{"compound": "trifluoroacetylacetone (enol) adsorbed on a free monolayer of MoS2", "system": "associative (non-dissociative) adsorption at 0.72 nm⁻²", "method": "r2SCAN+rVV10", "shortest nonbonded distance from adsorbate C to surface S [Å]": 3.36}